First-principles data

GaZr3 (Pm-3m); r²SCAN; E_form: -0.35 eV per atom
V2O5 (vanadium pentoxide) (Pbam); r2SCAN shifted to the HSE06 gap; a-axis refractive index at 589 nm: 2.26; RI at 589 nm (along b): 2.54; refractive index nc at 589 nm: 2.61; vs expt.: V2O5 (Pmmn): refractive index = 2.42
C6H6CdN4 (P-1); r2SCAN+rVV10; average Cd Bader charge: 1.23 e; average C Bader charge: 0.63 e; average N Bader charge: -1.39 e; average H Bader charge: 0.09 e
RhRu3Zr4 (Pmmm); r²SCAN; perceptual lightness L*: 74; redness (a*): 3; yellowness (b*): 1; chroma (C*ab): 3